Compound & Case & Functional & Remark & ΔE_vac (adsorbate-covered minus adsorbate-free surface) [eV] \\
\hline
α-cristobalite SiO2(101) with 2.4 OSiMe3 and 2.4 OH per nm² & reacted COS (turned into C2H3OS (with CH3 from the slab, on Si)), coverage 0.61 per nm² & r2SCAN on r2SCAN+rVV10 geometries & one of several forms of this termination; other products may be lower & 0.31 \\